According to HSE06 on r2SCAN+rVV10 geometries, a free-standing (110) film of 6 cation layers cut from tetragonal (P42/nmc) HfO2 (indexed on a 3.6 × 3.6 × 5.2 Å cell, with 2 × (O replaced by 2 F) on each face per 26 Å² cell) (remark: not checked against measurements) has a ΔE_bulk of the parent phase relative to the m-phase (P21/c) of 154.7 meV per cation.
According to transition-state theory on optB88-vdW//r2SCAN+rVV10, the reaction [C4H10O2Si]H* + HfCp(NMe2)3 → [C4H10O2Si]Hf(C5H5)(NMe2)2* + HNMe2 (HfCp(NMe2)3 = (cyclopentadienyl)tris(dimethylamido)hafnium) at a full inhibitor layer of butyltrihydroxysilane (bound by Si(nBu)(OH)3 + H* → SiC4H11O2* + H2O; 2.8 per nm²) on amorphous SiO2 with 4.1 OH/nm² (1.45 nm² cell, gas at 10 Pa) (remark: not checked against measurements; from a constrained structure, not a true saddle; one patch of a glass that a learned potential made; the slab has a lower form; the true top may be higher; with estimated vibrations) has an Arrhenius parameter Ea for the rate constant from the adsorbed state at 250 °C of 0.70 eV, a log10 of the surface reaction rate constant relative to the adsorbed state, k in s⁻¹, T = 250 °C of 3.5, a log10 of the rate constant of the reverse reaction in s⁻¹ at 250 °C of -0.1 and a decadic logarithm of the reaction probability per incident molecule at 250 °C of -3.9.
At the LAK ΔSCF on r2SCAN geometries level, a Zn atom (neighbours O at 1.92, 1.97, 1.99 and 2.03 Å; nearest metal Zn at 2.96 Å) in InGaZnO4 quenched into the amorphous state at 270 K ps⁻¹ (defect-free, quenched sample 3) (remark: not checked against measurements; a learned potential made the glass) shows an EB(Zn 2p) − ⟨EB(Zn 2p, defect-free film)⟩ of -0.04 eV.
According to RPBE//rev-vdW-DF2, the reaction CH3CH(CH3)OH* → CH3C(CH3)OH* + H* on Mo(110) has an ETS − EIS, with the adsorbed reactant as initial state of 1.10 eV and a transition-state energy referenced to the vapour-phase reactant of 0.97 eV.
At the HISS level, V_O near the a-HfO2/a-InGaZnO4 interface (2.4 Å into the amorphous InGaZnO4 from interface 1) (remark: one site in one model; one charge is only metastable; includes a wider rearrangement of the stack; a lower structure may be missing; the same calculation in HSE06 missed its lab check) shows an Et − Ev (+2/+1), a-InGaZnO4 of 4.61 eV.
According to r²SCAN, interfacial Zn in the Cu(111)/SiO2(0001) coincidence interface (crystalline SiO2, α-quartz structure, O-terminated) (one solute atom per 0.66 nm², matched at 4:1 surface cells, rotated by 0°, SiO2 strained by 2.8% and 2.8%) (remark: this method missed its lab check; an idealized interface, with no sites tried inside the SiO2; the conductor would break within itself first; the bare oxygen-rich face may have a lower form) has a change in ideal work of separation per segregant atom, Rice-Wang thermodynamic model, segregant on the Cu fracture surface (negative if embrittling) of -0.17 eV and a solute-induced change in work of separation, with the solute on the Cu side after fracture of -0.04 J/m^2.
According to ωB97M-V/SMD//B3LYP-D4, the second intermediate in the aqueous cleavage of the Si-Ge bond of Si(GeH3)(OH)2-GeH3 (a cluster model of SiGe) by HF (3 further explicit waters, etchant at 1 mol/L, associative path; at this point: with the bond broken and a new group on the center) has an intrinsic atomic orbital partial charge on the central silicon atom of 1.61 e, a q_IAO(leaving Ge) of -0.29 e and a Wiberg bond index (WBI) for the new Si-F bond of 0.61.
According to r2SCAN+rVV10, the band of the C-H stretch of CH2 bonded to C and N (the highest in wavenumber of 3 such; 2 modes per cell) at the reacting site after the step Hf(NEtMe)4 → Hf(NEtMe)3* + NEtMe* on pristine β-Si3N4(0001) (1.5 nm² cell) (remark: such values missed their lab check in r2SCAN+rVV10; the product may have lower forms) has a harmonic wave number of the lowest-energy mode in the band of 3095 cm-1 and a harmonic wave number of the uppermost mode in the band of 3126 cm-1.
According to HSE06 on r2SCAN geometries, the coherent twin on (111) whose composition plane is a cation layer in lead telluride (space group Fm-3m, cubic) (repeated every 30 Å) (remark: not checked against measurements) has a theoretical band gap of the unfaulted crystal of 1.193 eV.
At the ωB97M-V/SMD//B3LYP-D4 level, HF2⁻-induced silicon–oxygen bond cleavage in Si(OH)3–OB(OH)3⁻ (a molecular model of borosilicate glass) in aqueous medium (3 further explicit waters, etchant at 1 mol/L, associative path) (remark: this method missed its lab check; continuum solvation is poor at so high a charge) shows a Δ‡G at 25 °C (greatest increase from the reactants or any preceding local minimum) of 56.3 kJ/mol, a log10 of the Eyring rate constant per bond (s⁻¹) at 25 °C and 1 M etchant of 2.9 and a log k2 (Eyring, per bond, k2 in M⁻¹ s⁻¹, 25 °C, infinite dilution) of 2.9.
At the PBE0-D3(BJ) level, the gas-phase reaction Li(dmamp) → Li + dmamp (dmamp: 1-dimethylamino-2-methyl-2-propoxo) (remark: not checked against measurements) shows a ΔH_diss(298 K) of the bond of 380.7 kJ/mol and a ΔS_rxn at 298 K and 1 bar of 138 J/(mol K).
According to r2SCAN+rVV10, SiF4 bound to hydroxylated bixbyite-phase Y2O3(111), areal density of bridging OH 3.1/nm² (coverage 0.52 per nm², intact) has a surface deformation energy of 1.00 eV, a distortion energy of the adsorbate, E_dist,ads of 3.63 eV, an E_int between the deformed adsorbate and surface of -7.22 eV, a ΔEc,nl on adsorption (nonlocal dispersion term) of -0.31 eV, a zero-point energy change upon adsorption (ΔZPE) of 0.02 eV and a largest harmonic wavenumber of the adsorbed species of 971 cm-1.